When a Zn atom (bonded to 4 O; 3.43 Å from the defect) at an O vacancy with one H 3.1 Å away (charge -1; as H on metal; the missing O was bonded to 2 Ga and 1 Zn; the metals nearest to the vacant site are In at 1.8 Å, Zn at 2.1 Å, Ga at 2.7 Å, In at 3.0 Å and Ga at 3.1 Å) in amorphous In-Ga-Zn oxide (In:Ga:Zn = 1:1:2) is calculated with LAK on r2SCAN geometries (remark: such values missed their lab check; a learned potential made the glass; it may ionize in a larger cell; metals trap two of the electrons, and in HSE06 such forms are almost never as stable as charge +1; the sign means little, as η is near 1), the ⁶⁷Zn C_Q is -16.1 MHz. We ran harmonic transition-state theory on RPBE//rev-vdW-DF2 on the surface reaction MoF<sub>6</sub>* + H* → MoF<sub>5</sub>* + HF* on an Mo/Si-terminated tetragonal MoSi<sub>2</sub>(110) slab (remark: the saddle is only one stage's, and another may be higher; a lower path, on which other bonds change too, may exist; DFT didn't follow the whole path; the saddle is mainly another motion than the bond's breaking) and found that its log₁₀(k<sub>1</sub>/s⁻¹), forward step, per site with θ = 1 for each adsorbed reactant, T = 200 °C is 2.7, its log₁₀(k<sub>1</sub>/s⁻¹), forward step, per site with θ = 1 for each adsorbed reactant, T = 300 °C is 4.7, its log₁₀(k<sub>1</sub>/s⁻¹), forward step, per site with θ = 1 for each adsorbed reactant, T = 400 °C is 6.1 and its log₁₀(k_−1/s⁻¹), reverse step, per site with θ = 1 for each reacting adsorbate, T = 300 °C is 1.4. When the reaction O-AlMeCl* + H2O → O-AlMe(OH)* + HCl (co-reactant's ligand exchange; following O-H* + AlMe2Cl → O-AlMeCl* + CH4; the grafted Al is bonded to one O and one OH of the surface) on α-cristobalite SiO<sub>2</sub>(101) at a hydroxyl coverage of 4.9 nm⁻² (one OH per silanol Si) (1.63 nm² cell) is calculated with r2SCAN+rVV10 (remark: includes a rearrangement of the surface), the ZPE(adsorbed pre-reaction complex) − ZPE(separated reactants) is 0.11 eV. When an In atom (bonded to 6 O; 3.18 Å from the defect) at an O vacancy with one H 3.9 Å away (charge -1; as H on metal; the missing O was bonded to 1 In, 2 Ga and 1 Zn; the metals nearest to the vacant site are Ga at 1.8 Å, In at 2.0 Å, In at 2.2 Å, Zn at 2.5 Å and In at 3.2 Å) in amorphous phase of In-Ga-Zn-O with 1:2:1 cation stoichiometry is calculated with r2SCAN meta-GGA (remark: not checked against measurements; a learned potential made the glass; the structure isn't a minimum in HSE06; metals trap two of the electrons, and in HSE06 such forms are almost never as stable as charge +1; without the cell's charged background, about 0.2 eV higher per unit of positive charge; with the core hole its sign may differ), the In 1s BE shift (initial state only) vs. mean In BE of the defect-free film is 0.07 eV and the In 1s binding energy shift without final-state effects, relative to the same atom in the absence of the defect is 0.13 eV. We ran rev-vdW-DF2 on Al(C2H5)Cl2 adsorbed on Al-terminated D023-ZrAl3(110) (remark: this method missed its lab check) and found that its adsorbate binding energy (negative = attractive) is -2.01 eV and its formation energy referenced to solid Al and gas-phase CH<sub>4</sub>, HCl and H<sub>2</sub> is -2.76 eV. When CHCCHC(ads) → 2 CHC(ads) on Rh(100) is calculated with harmonic transition-state theory on RPBE//rev-vdW-DF2, the 200 °C forward rate constant, log10(k/s⁻¹) is 3.8, the 300 °C forward rate constant, log10(k/s⁻¹) is 5.5, the 400 °C forward rate constant, log10(k/s⁻¹) is 6.7 and the log₁₀(k_−1/s⁻¹), reverse step, per site with θ = 1 for each reacting adsorbate, T = 300 °C is 2.2. We ran ωB97M-V/SMD//B3LYP-D4 on the second transition state in the aqueous cleavage of the Si-H bond of Si(SiH3)F2-H (a cluster model of silicon) by water (helped by H3PO4) (3 further explicit waters, etchant at 1 mol/L, associative path; at this point: Si-H breaks and H transfer) and found that its Wiberg bond index (WBI) for the Si-H bond to the departing group is 0.40, its IAO partial charge of the central Si is 1.50 e and its IAO partial charge of the leaving hydrogen atom is -0.28 e. We ran binary-encounter-Bethe (BEB) theory on G0W0 levels//ωB97X-D3(BJ) on gaseous Mg(OMe) (name: methoxomagnesium) (remark: not checked against measurements) and found that its electron energy at the peak of the ionisation cross section is 64 eV. We ran LAK on r2SCAN geometries on an O atom (bonded to 3 Ga; 2.83 Å from the defect) at an O vacancy holding one H (charge -1; as H on metal; the missing O was bonded to 1 In and 2 Ga; nearest metals In at 1.8 Å, Ga at 2.0 Å, Ga at 2.2 Å, Ga at 3.3 Å and Ga at 3.5 Å) in a-InGaO (In:Ga = 1:5) (remark: such values missed their lab check; a learned potential made the glass; metals trap two of the electrons, and in HSE06 such forms are almost never as stable as charge +1) and found that its C_Q(¹⁷O) is 5.21 MHz. We ran r2SCAN meta-GGA on interstitial oxygen near the interface between HfO<sub>2</sub> and Si(001) (7.1 Å into the amorphous HfO2 from interface 2, the lower (001) face of Si against HfO2, bonded to 2 Hf + 1 O at charge 0, bonded to 3 Hf at charge -2, Fermi level at the VBM of Si, against O2 molecules) (remark: one site in one model; not checked against measurements) and found that its E<sub>f</sub> (q = 0) is 1.06 eV. We ran r2SCAN+rVV10//rev-vdW-DF2 on the reaction Hf(N(CH3)2)2Cp(NH)* → Hf(N(CH3)2)Cp(NH)* + N(CH3)2* on Hf/N-terminated HfN(100) (remark: this method puts whole depositions too far uphill) and found that its reaction energy at infinite separation of the adsorbed species is -0.07 eV. When indium at the coincidence-lattice interface of iridium (111) with the titanium-terminated (111) face of TiN (one solute atom per 1.02 nm², matched at 16:13 surface cells, rotated by 13.9°, TiN strained by 0.8% and 0.8%) is calculated with RPBE (remark: the same calculation in r2SCAN missed its lab check; an idealized interface, with no sites tried inside the TiN; the conductor would break within itself first), the change in ideal work of separation per segregant atom, Rice-Wang thermodynamic model, segregant on the TiN fracture surface (negative if embrittling) is -0.90 eV. When a singly H-occupied O vacancy in amorphous In<sub>2</sub>O<sub>3</sub> (150-atom supercells) is calculated with DD-PBE0 (remark: a learned potential made the glass; not checked against measurements; only 5 of 12 sites gave a value; in r2SCAN it would probably ionise first at some sites), the σ over sites of the lowest single-hop barrier for metal-bonded H to hydroxyl, charge +1 is 0.32 eV. When OH⁻-mediated Ti–O bond scission in the TiO<sub>2</sub> model cluster Ti(OH)<sub>2</sub>F-OTi(OH)<sub>3</sub> in water (3 further explicit waters, etchant at 1 mol/L, hydrolysis) is calculated with PBE0-D3(BJ)/SMD//B3LYP-D4 (remark: this method missed its lab check; the metal has fewer neighbors than in many solids, so may react far more easily than its film; the metal may hold too few waters; ωB97M-V's barriers on metals are below measured ones; forms with a further bridge, which can be much lower, were left out), the free energy of activation ΔG<sub>act</sub> (25 °C, max. rise from reactants or any prior minimum) is 26.3 kJ/mol and the log10 of the per-bond transition state theory rate in s⁻¹ at 25 °C in 1 M etchant is 8.2. We ran DFT (PBEsol) on BAs in F-43m (in hydrostatic tension) and found that its hydrostatic tensile stress at a mean linear strain of 12% is 23.1 GPa, its hydrostatic tensile stress at a mean linear strain of 14% is 23.7 GPa, its hydrostatic tensile stress at a mean linear strain of 16% is 23.9 GPa, its hydrostatic tensile stress at a mean linear strain of 18% is 23.6 GPa and its hydrostatic tensile stress at a mean linear strain of 20% is 23.2 GPa. We ran DD-PBE0 on HSE06 geometries on a missing B atom adjacent to an O atom occupying a N lattice site (v<sub>B</sub>–O<sub>N</sub>) in c-BN (charge +1, spin 3/2, about C3v symmetry, nucleus: B with 4 N at 1.53 to 1.57 Å, 1.53 Å from the atom with the most spin, mean of 3 alike) (remark: a state with opposed spins is lower; not HSE06's ground state) and found that its isotropic component of the boron-11 hyperfine interaction is -7.40 MHz, its A<sub>dip</sub>(¹¹B) (A∥ = A<sub>iso</sub> + 2A_dip) is 1.11 MHz, its ¹¹B nuclear quadrupole coupling eQV_zz/h is 0.33 MHz and its atomic spin population (Voronoi partitioning) is -0.004 electrons. We ran r2SCAN+rVV10 on polar orthorhombic (Pca21) HfO<sub>2</sub> with Ti on 12.5% of the cation sites ((111) film at -2% biaxial strain, one quasi-random Hf28Ti4O64 cell, uniform polarization reversal with the polar and spacer layers swapping roles) and found that its average anion displacement during polarization switching, measured against the cations is 0.606 angstrom and its Z* of an anion averaged over its travel is -1.97 e. When monoclinic P21/c Hf<sub>0.5</sub>Zr<sub>0.5</sub>O<sub>2</sub> co-doped with Ba (3.12%) and W (3.12%) on the cation sublattice (stress-free, one quasi-random Hf15Zr15BaWO64 cell) is calculated with HSE06 hybrid DFT (remark: not checked against measurements), the minimum pseudocubic lattice parameter is 5.167 angstrom, the length of the middle pseudocubic axis is 5.201 angstrom and the longest pseudocubic lattice constant is 5.334 angstrom. When an O atom (bonded to 4 In; 3.46 Å from the defect) at an O vacancy holding one H (charge -1; as H on metal; the missing O was bonded to 2 In, 1 Ga and 1 Zn; nearest metals Ga at 1.8 Å, In at 2.1 Å, In at 2.2 Å, Zn at 2.2 Å and In at 3.5 Å) in amorphous phase of In-Ga-Zn-O with 5:1:3 cation stoichiometry is calculated with LAK on r2SCAN geometries (remark: such values missed their lab check; a learned potential made the glass; it may ionize in a larger cell; metals trap two of the electrons, and in HSE06 such forms are almost never as stable as charge +1), the C_Q(¹⁷O) is -2.08 MHz. We ran CCSD(T)//ωB97X-D3(BJ) on the reaction FeF(CO)<sub>3</sub>(g) → FeF(CO)<sub>2</sub>(g) + CO(g) (remark: not checked against measurements; some of this molecule's thresholds have a large triples correction; a ground state's spin is unsure; spin-contaminated) and found that its BDE(0 K) is 0.93 eV. When chlorine transfer to the surface (SiH<sub>3</sub>Cl* → SiH<sub>3</sub>* + Cl*) on tetragonal WSi<sub>2</sub>(112) with Si termination and an initial Si adatom density of 14.5 nm⁻² (1.24 nm² cell) is calculated with harmonic transition-state theory on rev-vdW-DF2 (remark: this method missed its lab check on clean surfaces' barriers; the search may have missed a lower arrangement of the layer), the log10 of the fraction of gas-phase collisions with the surface that lead to reaction at 300 °C is -3.3. When a missing In atom adjacent to an Al atom occupying a Zn lattice site (v<sub>In</sub>–Al<sub>Zn</sub>) in InGaZnO<sub>4</sub> in P2/m (with its cations ordered, on the In site with 6 O neighbours at a mean 2.19 Å, net spin 2 μB at charge 0 and 1 μB at charge -1) is calculated with DD-r2SCAN + one-dimensional multiphonon theory with HSE06 coupling (remark: one charge is never the lowest (negative U); the same atoms are lower as another defect; the spin is unsure; from an extrapolated curve; such values missed their lab check badly, and real capture can be far faster), the direct multiphonon electron capture cross-section at 300 K, charge state 0 is 1.2e-18 cm². We ran harmonic transition-state theory on RPBE//rev-vdW-DF2 on SiHCl<sub>3</sub>* → SiCl<sub>3</sub>* + H* on Ni-precovered, Si-terminated NiSi<sub>2</sub>(111) (15.6 Ni/nm²) (1.15 nm² cell) (remark: only an estimate, as no saddle converged; may be too fast, as any rise to the separated fragments isn't counted; a reactant or product has no intact minimum) and found that its log₁₀(k_−1/s⁻¹), reverse step, per site with θ = 1 for each reacting adsorbate, T = 300 °C is 11.9. When Al(CH<sub>3</sub>)<sub>3</sub>* + NiCl<sub>2</sub>* → Al(CH<sub>3</sub>)<sub>3</sub>Cl* + NiCl* on Ni(111) is calculated with harmonic transition-state theory on optB88-vdW//rev-vdW-DF2 (remark: the same calculation in rev-vdW-DF2 missed its lab check on barriers; a bond is so stretched that an adsorbate may be little more than its pieces; only an estimate, as no saddle converged), the log₁₀(k_−1/s⁻¹), reverse step, per site with θ = 1 for each reacting adsorbate, T = 300 °C is 10.9.